DFT results

Rh(EtCp)(chd) adsorbed on Rh(111) precovered with 5.7 NH per nm² (1.57 nm² cell, chd: 1,3-cyclohexadiene) was studied in rev-vdW-DF2 (remark: this method missed its lab check on clean surfaces), where its adsorption energy E_ads (negative = bound) equals -0.99 eV.